First-principles data

AlxMo1−xP (x = 0.938) in F-43m, No. 216, random alloy
functional: DFT-r2SCAN
mixing energy per atom (ΔE_mix): 36.3 meV/atom
regular-solution interaction parameter: 1.237 eV per shared site
density: 2.51 g cm⁻³
relative volume deviation from Vegard's law: 0.4 %

SnxTi1−xSe2 (x = 0.242) in P-3m1, No. 164, random alloy
functional: r²SCAN+rVV10
mixing energy per atom (ΔE_mix): 37.9 meV/atom
regular-solution interaction parameter: 0.620 eV per shared site
density: 5.29 g cm⁻³
relative volume deviation from Vegard's law: 1.3 %

(FexIn1−x)2O3 (x = 0.875) in R-3c, No. 167, random alloy
functional: r²SCAN+U
mixing energy per atom (ΔE_mix): 21.8 meV/atom
regular-solution interaction parameter: 0.498 eV per shared site
density: 5.53 g cm⁻³
relative volume deviation from Vegard's law: 0.3 %

ZrIrxPd1−xGe (x = 0.75) in Pnma, No. 62, random alloy
functional: DFT-r2SCAN
mixing energy per atom (ΔE_mix): 11.1 meV/atom
regular-solution interaction parameter: 0.177 eV per shared site
density: 10.99 g cm⁻³
relative volume deviation from Vegard's law: -0.1 %

BaxSr1−xMoO4 (x = 0.75) in I4_1/a, No. 88, random alloy
functional: DFT-r2SCAN
mixing energy per atom (ΔE_mix): 4.8 meV/atom
regular-solution interaction parameter: 0.154 eV per shared site
density: 4.86 g cm⁻³
relative volume deviation from Vegard's law: 0.0 %

(LuxGd1−x)2O3 (x = 0.375) in Ia-3, No. 206, random alloy
functional: DFT-r2SCAN
mixing energy per atom (ΔE_mix): 9.2 meV/atom
regular-solution interaction parameter: 0.098 eV per shared site
density: 8.30 g cm⁻³
relative volume deviation from Vegard's law: 0.0 %

LaTi0.125Y0.875O3 in Pnma, random alloy
functional: r²SCAN+U
mixing energy per atom (ΔE_mix): 11.8 meV/atom
regular-solution interaction parameter: 0.540 eV per shared site
density: 6.01 g cm⁻³
relative volume deviation from Vegard's law: 0.2 %

Cu2ZnSn0.625Ge0.375S4 in Pmn2_1, No. 31, random alloy
functional: DFT-r2SCAN
mixing energy per atom (ΔE_mix): 3.2 meV/atom
regular-solution interaction parameter: 0.110 eV per shared site
density: 4.53 g cm⁻³
relative volume deviation from Vegard's law: 0.0 %

Mg0.938V0.062S in Fm-3m, random alloy
functional: DFT-r2SCAN
mixing energy per atom (ΔE_mix): 1.3 meV/atom
regular-solution interaction parameter: 0.043 eV per shared site
net spin moment ms: 0.00 μB/atom
density: 2.75 g cm⁻³
relative volume deviation from Vegard's law: 0.1 %

NbxHf1−xB2 (x = 0.25) in P6/mmm, No. 191, random alloy
functional: DFT-r2SCAN
mixing energy per atom (ΔE_mix): -1.1 meV/atom
regular-solution interaction parameter: -0.017 eV per shared site
density: 10.19 g cm⁻³
relative volume deviation from Vegard's law: -0.1 %

NiMn0.75Rh0.25F6 in R-3, random alloy
functional: r²SCAN+U
mixing energy per atom (ΔE_mix): 0.6 meV/atom
regular-solution interaction parameter: 0.028 eV per shared site
net spin moment ms: 0.56 μB/atom
density: 4.30 g cm⁻³
relative volume deviation from Vegard's law: 0.0 %

AlSb1−xPx (x = 0.509) in F-43m, No. 216, random alloy
functional: r²SCAN+rVV10
mixing energy per atom (ΔE_mix): 55.2 meV/atom
regular-solution interaction parameter: 0.442 eV per shared site
density: 3.50 g cm⁻³
relative volume deviation from Vegard's law: -0.6 %

GdTixMn1−xO3 (x = 0.25) in Pnma, No. 62, random alloy
functional: r²SCAN+U
mixing energy per atom (ΔE_mix): -40.6 meV/atom
regular-solution interaction parameter: -1.083 eV per shared site
net spin moment ms: 0.75 μB/atom
density: 7.29 g cm⁻³
relative volume deviation from Vegard's law: 0.6 %

CdxMg1−xGeAs2 (x = 0.625) in I-42d, No. 122, random alloy
functional: r²SCAN+rVV10
mixing energy per atom (ΔE_mix): -0.3 meV/atom
regular-solution interaction parameter: -0.005 eV per shared site
density: 5.07 g cm⁻³
relative volume deviation from Vegard's law: 0.0 %

(TaxV1−x)2C (x = 0.238) in P-3m1, No. 164, random alloy
functional: DFT-r2SCAN
mixing energy per atom (ΔE_mix): 42.8 meV/atom
regular-solution interaction parameter: 0.354 eV per shared site
density: 8.40 g cm⁻³
relative volume deviation from Vegard's law: 1.2 %

LaRh1−xPtx (x = 0.767) in Cmcm, No. 63, random alloy
functional: DFT-r2SCAN
mixing energy per atom (ΔE_mix): -4.4 meV/atom
regular-solution interaction parameter: -0.049 eV per shared site
density: 10.42 g cm⁻³
relative volume deviation from Vegard's law: 0.0 %

CoxZn1−xPt (x = 0.5) in P4/mmm, No. 123, random alloy
functional: DFT-r2SCAN
mixing energy per atom (ΔE_mix): 29.6 meV/atom
regular-solution interaction parameter: 0.237 eV per shared site
net spin moment ms: 0.61 μB/atom
density: 15.41 g cm⁻³
relative volume deviation from Vegard's law: 0.7 %

LiNbxTa1−xO3 (x = 0.25) in R3c, No. 161, random alloy
functional: DFT-r2SCAN
mixing energy per atom (ΔE_mix): 0.8 meV/atom
regular-solution interaction parameter: 0.023 eV per shared site
density: 6.75 g cm⁻³
relative volume deviation from Vegard's law: 0.0 %

CaxLa1−xVO3 (x = 0.625) in Pnma, No. 62, random alloy
functional: r²SCAN+U
mixing energy per atom (ΔE_mix): -8.8 meV/atom
regular-solution interaction parameter: -0.188 eV per shared site
net spin moment ms: 0.00 μB/atom
density: 5.18 g cm⁻³
relative volume deviation from Vegard's law: 0.2 %

HfxSn1−xO2 (x = 0.625) in Pbcn, No. 60, random alloy
functional: DFT-r2SCAN
mixing energy per atom (ΔE_mix): 25.9 meV/atom
regular-solution interaction parameter: 0.331 eV per shared site
density: 8.59 g cm⁻³
relative volume deviation from Vegard's law: 3.6 %

CaZn1.2Ni3.8 in P6/mmm, random alloy
functional: DFT-r2SCAN
mixing energy per atom (ΔE_mix): -50.0 meV/atom
regular-solution interaction parameter: -0.329 eV per shared site
net spin moment ms: 0.16 μB/atom
density: 6.75 g cm⁻³
relative volume deviation from Vegard's law: -1.4 %

Ti0.25Lu0.75B2 in P6/mmm, random alloy
functional: DFT-r2SCAN
mixing energy per atom (ΔE_mix): 45.3 meV/atom
regular-solution interaction parameter: 0.725 eV per shared site
density: 8.73 g cm⁻³
relative volume deviation from Vegard's law: 0.2 %

CuAlxIn1−xSe2 (x = 0.125) in I-42d, No. 122, random alloy
functional: DFT-r2SCAN
mixing energy per atom (ΔE_mix): 3.2 meV/atom
regular-solution interaction parameter: 0.116 eV per shared site
density: 5.59 g cm⁻³
relative volume deviation from Vegard's law: 0.0 %

MgxZn1−xSiAs2 (x = 0.233) in I-42d, No. 122, random alloy
functional: DFT-r2SCAN
mixing energy per atom (ΔE_mix): 6.6 meV/atom
regular-solution interaction parameter: 0.148 eV per shared site
density: 4.43 g cm⁻³
relative volume deviation from Vegard's law: 0.0 %

FexMn1−xPd (x = 0.25) in P4/mmm, No. 123, random alloy
functional: DFT-r2SCAN
mixing energy per atom (ΔE_mix): 44.5 meV/atom
regular-solution interaction parameter: 0.474 eV per shared site
density: 9.24 g cm⁻³
relative volume deviation from Vegard's law: 0.5 %

(VxNb1−x)2O5 (x = 0.75) in C2/c, No. 15, random alloy
functional: DFT-r2SCAN
mixing energy per atom (ΔE_mix): 8.9 meV/atom
regular-solution interaction parameter: 0.166 eV per shared site
density: 4.48 g cm⁻³
relative volume deviation from Vegard's law: 0.8 %

Pt1.5Pd0.5Al3 in P-3m1, random alloy
functional: DFT-r2SCAN
mixing energy per atom (ΔE_mix): -0.9 meV/atom
regular-solution interaction parameter: -0.012 eV per shared site
density: 8.90 g cm⁻³
relative volume deviation from Vegard's law: 0.0 %

Nb3Te0.25Sb0.75 in Pm-3n, No. 223, random alloy
functional: DFT-r2SCAN
mixing energy per atom (ΔE_mix): -9.9 meV/atom
regular-solution interaction parameter: -0.210 eV per shared site
density: 9.09 g cm⁻³
relative volume deviation from Vegard's law: -0.1 %

ScxCa1−xGe (x = 0.733) in Cmcm, No. 63, random alloy
functional: DFT-r2SCAN
mixing energy per atom (ΔE_mix): 58.7 meV/atom
regular-solution interaction parameter: 0.601 eV per shared site
density: 4.75 g cm⁻³
relative volume deviation from Vegard's law: -0.6 %

LaY0.625In0.375O3 in Pnma, random alloy
functional: DFT-r2SCAN
mixing energy per atom (ΔE_mix): 4.5 meV/atom
regular-solution interaction parameter: 0.097 eV per shared site
density: 6.40 g cm⁻³
relative volume deviation from Vegard's law: 0.0 %

GdxY1−xVO3 (x = 0.25) in Pnma, No. 62, random alloy
functional: r²SCAN+U
mixing energy per atom (ΔE_mix): 0.6 meV/atom
regular-solution interaction parameter: 0.015 eV per shared site
net spin moment ms: 0.05 μB/atom
density: 6.00 g cm⁻³
relative volume deviation from Vegard's law: 0.0 %

Mo(Se1−xOx)2 (x = 0.0285) in R3m, No. 160, random alloy
functional: r²SCAN+rVV10
mixing energy per atom (ΔE_mix): 10.5 meV/atom
regular-solution interaction parameter: 0.568 eV per shared site
density: 6.76 g cm⁻³
relative volume deviation from Vegard's law: 0.8 %